## α-cristobalite SiO2(101) with 4.9 single silanols per nm², reaction O-AlMe2* + NH2 → O-AlMe(CH2)* + NH3 (hydrogen abstraction by a radical; following O-H* + AlMe3 → O-AlMe2* + CH4; the grafted Al is bonded to one O and one OH of the surface), 1.63 nm² cell
r²SCAN+rVV10 results
remark: charges from the smooth valence density
net charge on the reacting C atom from Bader analysis of the transition state: -0.74 e
net charge on the reacting H atom from Bader analysis of the transition state: 0.22 e
net charge on the reacting N atom from Bader analysis of the transition state: -1.05 e